Simulation summary

1. In<sub>3</sub>AlP<sub>3</sub>As (space group P3m1, trigonal), ε_[0001] = +1.5%, uniaxial: r²SCAN hole conductivity effective mass (directional harmonic mean) 0.208 m_e, energy relative to the unstrained structure 2.221 meV/atom, uniaxial stress σ (positive in tension) 1.923 GPa